DFT results

With optB88-vdW//rev-vdW-DF2, we obtain for the step from cyclo[CH(O)CH2CH2CHCHCH2CH2CH]* and O* (initial state) to cyclo[CCH(O)CH2CH2CHCHCH2CH2]* and OH* (final state) on the Ir(100) facet (remark: the same calculation in rev-vdW-DF2 missed its lab check) a reaction barrier referenced to the separately adsorbed reactants of 0.67 eV.